DFT results

1. ordered Hf0.2Ti0.8Se2 (space group #164), (0001)-plane biaxial strain: +1.2%: PBE+D3(BJ) strain component in the direction normal to (0001) -0.570 %
2. SnZn2GeO6 (space group #146), (0001)-plane biaxial strain: +2.4%: LDA strain component in the direction normal to (0001) -2.022 %
3. In2GeGa2Te5 (space group #160), (0001)-plane biaxial strain: -0.5%: GGA-PBEsol strain component in the direction normal to (0001) 0.570 %
4. AlBN2 (space group #156), (0001)-plane biaxial strain: -1.5%: GGA-PBE strain component in the direction normal to (0001) 0.422 %